MACE-MPA-0 (machine-learned potential) predicts that Rb (Fddd) (remark: doubtful: it relaxed to a cell whose proportions differ from the given one's by over 8%) has a structural energy difference ΔE relative to the bcc phase of 47.44 meV atom⁻¹.